C on O's site with added H near the interface of amorphous SiO2 on amorphous InGaZnO4, 2.5 Å into the amorphous InGaZnO4 from interface 2
functional: HISS
remark: one site in one model; a metastable level in HSE06; includes a wider rearrangement of the stack; an unsure charge correction; the same calculation in HSE06 missed its lab check
thermodynamic charge-state transition energy (+4/+3) measured from the valence band top of amorphous InGaZnO4: 2.05 eV